[HSE06 defect levels and relaxation energies in a Poisson and trap-rate device model] threefold-coordinated oxygen vacancy adjacent to Y in 4 nm HfO2 on 3.3 nm SiO2: memory window = 4.10 V, log10 of the retention time in seconds = 6.83, log10 of the erase time in seconds = -0.975